Calculated properties

Q: What does DFT (r2SCAN) give for Li2CaTa2O7 [Cmcm]?
A: The average volume per atom is 11.5 Å3/atom.

Task: estimate the DFT (r2SCAN) result for Ba4CrPa3O12 [Im-3m].
Answer: relative change in magnetic moment per unit volumetric strain, (dM/M)/(dV/V) 0.30 and bulk modulus 133 GPa

Q: What does DFT (r2SCAN) give for K3YPu2O9 [P-3m1]?
A: The formation energy per atom is -2.73 eV/atom.

Q: What does r2SCAN+rVV10 give for Cs2NiVSe4 [C2/c]?
A: The magnetization M is 0.00 μB/atom.

Q: What does DFT (r2SCAN) give for Rb3Rh2O6 [R-3]?
A: The magnetization M is 0.27 μB/atom.

Q: What does DFT (r2SCAN) give for NiPt3 [Pmmm]?
A: The DOS at the Fermi level is 1.04 per eV per atom.

Q: What does r2SCAN+rVV10 give for Cs4TcSiS6 [P1]?
A: The average volume per atom is 32.9 Å3/atom.

Q: What does DFT (r2SCAN) give for Dy4Si2O7S3 [I41/amd]?
A: The hole effective mass in the ab plane is 4.2 mₑ and the hole effective mass along the c axis is 3.0 mₑ.

Task: estimate the DFT (r2SCAN) result for HoPtIn [P-62m].
Answer: elastic stiffness C11 162 GPa, elastic stiffness C12 97.5 GPa, elastic stiffness C13 97.2 GPa, elastic stiffness C33 123 GPa and elastic stiffness C44 52.9 GPa

Q: What does DFT (r2SCAN) give for In3Sn4 [I4/mmm]?
A: The Sn 5p PDOS per atom integrated over occupied states is 2.3 and the DOS-weighted average of E − EF over occupied Sn 5p states is -3.30 eV.

Q: What does r2SCAN+rVV10 give for BiInBr6 [C2]?
A: The formation energy per atom is -0.91 eV/atom.

Task: estimate the DFT (r2SCAN) result for HfCo2RuB [P4/mmm].
Answer: formation energy per atom -0.40 eV/atom